Computed values

La$_{3}$GeS$_{2}$(11$\bar{2}$0) surface (P$\bar{3}$m1), 4.2 Å film / r2SCAN meta-GGA (remark: doubtful) / electronic DOS in a window of about ±0.2 eV centered on the Fermi energy 0.468 states/eV per atom
Ge$_{9}$C(100) surface (Imm2), 5.8 Å film / WC / electronic DOS in a window of about ±0.2 eV centered on the Fermi energy 0.373 states/eV per atom
Rh$_{3}$Ga(100) surface (I4/mmm), 7.7 Å film / r2SCAN meta-GGA / electronic DOS in a window of about ±0.2 eV centered on the Fermi energy 1.045 states/eV per atom
TiCoAl$_{4}$(010) surface (Amm2), 3.9 Å film / HSE06 hybrid DFT / electronic DOS in a window of about ±0.2 eV centered on the Fermi energy 0.485 states/eV per atom
Ca4ZrPd5 (P4/mmm), (110) surface, 9.7 Å film / rev-vdW-DF2 (remark: doubtful) / electronic DOS in a window of about ±0.2 eV centered on the Fermi energy 0.542 states/eV per atom
Be2Hf (P6/mmm), (11-20) surface, 7.5 Å film / r2SCAN meta-GGA / electronic DOS in a window of about ±0.2 eV centered on the Fermi energy 0.899 states/eV per atom
CaAg$_{2}$In, film, in (10$\bar{1}$0) orientation,, about 8 Å thick (on the ordered crystal's own axes), with Cu for the outermost Ag / HSE06 hybrid DFT / electronic DOS in a window of about ±0.2 eV centered on the Fermi energy 0.347 states/eV per atom
Mo2CoNiSi2 (R3m), (11-20) surface, 3.9 Å film / r2SCAN+rVV10 / electronic DOS in a window of about ±0.2 eV centered on the Fermi energy 0.787 states/eV per atom
YZrBi(100) surface (P4/nmm), 4.3 Å film / r2SCAN meta-GGA / electronic DOS in a window of about ±0.2 eV centered on the Fermi energy 1.429 states/eV per atom
Mg2Pd4AuBi (R-3m), (11-20) surface, 6.8 Å film / AM05 / electronic DOS in a window of about ±0.2 eV centered on the Fermi energy 0.545 states/eV per atom
Ta$_{4}$W(100) surface (I4/m), 3.6 Å film / GAM / electronic DOS in a window of about ±0.2 eV centered on the Fermi energy 1.365 states/eV per atom
Sc$_{5}$NO$_{5}$(100) surface (C2/m), 14.0 Å film / HSE06 hybrid DFT / electronic DOS in a window of about ±0.2 eV centered on the Fermi energy 0.201 states/eV per atom
Ti$_{2}$NbCN$_{2}$ (I4/mmm) / DFT (PBEsol) / electronic DOS in a window of about ±0.2 eV centered on the Fermi energy 0.344 states/eV per atom / G$_{H}$ 205.4 GPa / E$_{Hill}$ 503.0 GPa / c$_{11}$ 564.0 GPa / c$_{12}$ 230.5 GPa / c$_{13}$ 114.9 GPa
TiB(100) surface (Cmcm), 4.9 Å film / rMS-RPBEl / electronic DOS in a window of about ±0.2 eV centered on the Fermi energy 0.787 states/eV per atom
HfTi$_{2}$C(100) surface (Cmmm), 4.6 Å film / r2SCAN+SOC / electronic DOS in a window of about ±0.2 eV centered on the Fermi energy 1.231 states/eV per atom
TaPd(110) surface (P4/nmm), 4.6 Å film / r2SCAN meta-GGA / electronic DOS in a window of about ±0.2 eV centered on the Fermi energy 1.110 states/eV per atom
Sc$_{5}$Ag$_{4}$Zn(101) surface (P4/mmm), 13.2 Å film / HSE06 hybrid DFT / electronic DOS in a window of about ±0.2 eV centered on the Fermi energy 0.598 states/eV per atom
Ca$_{4}$La(11$\bar{2}$0) surface (R$\bar{3}$m), 3.8 Å film / vdW-DF-C09 / electronic DOS in a window of about ±0.2 eV centered on the Fermi energy 1.562 states/eV per atom
Ba$_{6}$PdAg$_{5}$(010) surface (Cmmm), 16.7 Å film / HSE06 hybrid DFT / electronic DOS in a window of about ±0.2 eV centered on the Fermi energy 0.806 states/eV per atom
NiCuAl (I4mm), (110) surface, 8.2 Å film / DFT (PBEsol) / electronic DOS in a window of about ±0.2 eV centered on the Fermi energy 0.482 states/eV per atom
W4B3, (010) film, about 8 Å thick, with Mo for the outermost W / DFT (PBEsol) / electronic DOS in a window of about ±0.2 eV centered on the Fermi energy 0.607 states/eV per atom
BaAgCuSb$_{2}$ (P4/nmm) / r2SCAN+D3(BJ) / electronic DOS in a window of about ±0.2 eV centered on the Fermi energy 0.355 states/eV per atom
Sr$_{2}$RhGa(11$\bar{2}$0) surface (R3m), 8.6 Å film / vdW-DF-cx (remark: doubtful) / electronic DOS in a window of about ±0.2 eV centered on the Fermi energy 0.526 states/eV per atom
MnFeAs (F-43m), (110) surface, 9.6 Å film / DFT (PBEsol) (remark: doubtful) / electronic DOS in a window of about ±0.2 eV centered on the Fermi energy 0.833 states/eV per atom / electron spin polarization in an energy window around E$_{F}$ 57.22 % / highest spin moment of any atom 2.949 Bohr magnetons
V5Cr4Ni (P4/mmm) / HISS / electronic DOS in a window of about ±0.2 eV centered on the Fermi energy 0.551 states/eV per atom
Ta8Nb3 (C2/m), (100) surface, 7.7 Å film / HSE06 hybrid DFT / electronic DOS in a window of about ±0.2 eV centered on the Fermi energy 0.884 states/eV per atom
LaYAu$_{4}$(110) surface (P4/mmm), 10.6 Å film / r2SCAN meta-GGA / electronic DOS in a window of about ±0.2 eV centered on the Fermi energy 0.483 states/eV per atom
Hf$_{3}$N(11$\bar{2}$0) surface (R$\bar{3}$c), 11.0 Å film / HSE12s / electronic DOS in a window of about ±0.2 eV centered on the Fermi energy 0.594 states/eV per atom
BaRh$_{2}$GaAs(100) surface (I4mm), 6.3 Å film / r2SCAN+SOC / electronic DOS in a window of about ±0.2 eV centered on the Fermi energy 0.665 states/eV per atom
UFeSi(010) surface (Pnma), 3.8 Å film / r2SCAN meta-GGA / electronic DOS in a window of about ±0.2 eV centered on the Fermi energy 1.098 states/eV per atom
Ru$_{2}$Rh$_{2}$NiAl$_{5}$(110) surface (P4mm), 8.4 Å film / HSE06 hybrid DFT / electronic DOS in a window of about ±0.2 eV centered on the Fermi energy 0.293 states/eV per atom
NbCu$_{2}$(100) surface (I4/mmm), 8.1 Å film / r2SCAN meta-GGA / electronic DOS in a window of about ±0.2 eV centered on the Fermi energy 0.763 states/eV per atom